DFT results

orthorhombic Ag<sub>3</sub>PS<sub>4</sub>(010) grown on fluorite-type HgF<sub>2</sub>(111); r2SCAN+rVV10 with HSE06 band edges; barrier height for holes going from Ag<sub>3</sub>PS<sub>4</sub> to HgF<sub>2</sub> 1.98 eV; barrier height for electrons going from HgF<sub>2</sub> to Ag<sub>3</sub>PS<sub>4</sub> 1.79 eV
trigonal La<sub>2</sub>O<sub>3</sub>(0001) covered by tetragonal BaTiO<sub>3</sub>(100); r2SCAN+rVV10; interfacial work of separation 1.55 J/m^2; shortest interfacial contact distance 1.85 Å; interfacial dipole 0.827 eV
Ho/InAs(001) stack; r2SCAN with HSE06 band edges (remark: this method failed a lab check: a barrier's change between two contacts on one III–V crystal; this method failed a lab check: a barrier's change between two nitrides or other such compounds on Si or Ge; 4f levels left out); electron injection barrier -0.416 eV; hole injection barrier 0.665 eV
perovskite GdGaO<sub>3</sub>(001) covered by D03 Fe<sub>3</sub>Si(110); r2SCAN+rVV10 (remark: this method failed a lab check: work of separation); interfacial work of separation 1.62 J/m^2
tetragonal CaMoO<sub>4</sub>(001) covered by cubic Lu<sub>2</sub>O<sub>3</sub>(100); r2SCAN+rVV10; interfacial work of separation 1.40 J/m^2; shortest interfacial contact distance 2.15 Å; interfacial dipole 0.150 eV
PtTeSe/MoSe<sub>2</sub> bilayer; r2SCAN+rVV10; interfacial binding energy (E<sub>b</sub>) 16.3 meV/Å^2; vdW gap width 3.46 Å; interfacial dipole 0.124 eV
Pa-3 SrN2O6(110) on Pm-3m CsBr(110); r2SCAN+rVV10; interfacial work of separation 0.337 J/m^2; shortest interfacial contact distance 3.07 Å; interfacial dipole 0.901 eV
hexagonal BN(0001) covered by tetragonal TiAl(101); r2SCAN+rVV10 (remark: this method failed a lab check: work of separation); interfacial work of separation 0.329 J/m^2
Pnma IrSi(010) on Cmc21 Al4CO4(010); r2SCAN+rVV10 with HSE06 band edges (remark: this method failed a lab check: a barrier's change between two metals on one substrate); electron injection barrier 1.88 eV; hole injection barrier 3.33 eV
Pnma LaScO3(001) on F-43m InP(110); r2SCAN+rVV10; interfacial work of separation 1.32 J/m^2; shortest interfacial contact distance 2.15 Å; interfacial dipole -1.58 eV
orthorhombic SrZnO<sub>2</sub>(001) grown on tetragonal SnO<sub>2</sub>(101); r2SCAN+rVV10 with HSE06 band edges; barrier height for holes going from SrZnO<sub>2</sub> to SnO<sub>2</sub> 0.461 eV; barrier height for electrons going from SnO<sub>2</sub> to SrZnO<sub>2</sub> 1.46 eV
cubic BaSnO<sub>3</sub>(110) covered by cubic Mg<sub>2</sub>Sn(111); r2SCAN+rVV10; interfacial work of separation 1.44 J/m^2; shortest interfacial contact distance 1.88 Å; interfacial dipole -1.57 eV
antifluorite Li<sub>2</sub>O(111) covered by cubic CaO(100); r2SCAN+rVV10; interfacial work of separation 0.526 J/m^2; shortest interfacial contact distance 1.98 Å; interfacial dipole 0.306 eV
P21/c Sr2B2O5(101) on P21/c TaON(100); r2SCAN+rVV10 with HSE06 band edges; barrier height for holes going from Sr<sub>2</sub>B<sub>2</sub>O<sub>5</sub> to TaON 1.68 eV; barrier height for electrons going from TaON to Sr<sub>2</sub>B<sub>2</sub>O<sub>5</sub> 4.77 eV
Ca–Al<sub>2</sub>O<sub>3</sub> interface; r2SCAN meta-GGA (remark: a learned potential made the glass); work function Φ of the detached electrode 2.81 eV
orthorhombic Ag<sub>2</sub>SiO<sub>3</sub>(001) covered by cubic LaZn(100); r2SCAN+rVV10 (remark: this method failed a lab check: work of separation); interfacial work of separation 3.23 J/m^2